| formula | space group | theory | remark | net magnetic moment μ [μ_B/atom] |
|---|---|---|---|---|
| hexagonal NbIrAl | P-62m, hexagonal | DFT-r2SCAN | - | 0.00 |
| tetragonal K2AgCuF6 | P4/mmm, tetragonal | DFT-r2SCAN | the magnetic order is undecided | 0.00 |
| hexagonal Mo2SF | P-6m2, hexagonal | DFT-PBE | - | 0.00 |
| hexagonal Sc6Be3Si8 | P-62m, hexagonal | DFT-r2SCAN | - | 0.00 |